According to DFT-r2SCAN, intermetallic BaPtBi [P-6m2] has a net spin moment of 0.00 μB per atom.

According to DFT-r2SCAN, γ′-AlCu<sub>3</sub> has a root mean square Fermi velocity of 9.85 10⁵ m/s, an intraband plasma frequency for a-axis polarisation of 8.94 eV, a plasma energy along the b direction of 7.36 eV and a c-axis plasma energy ħω_p of 7.75 eV.